First-principles data

We ran r2SCAN on a neutral Ga monovacancy in copper gallium aluminum oxide Cu₂GaAlO₄ [P3̄m1, #164] (32-atom supercell, referenced to the pure elements) (remark: doubtful: it includes the strain energy of another functional's geometry) and found that its formation enthalpy is 7.14 eV.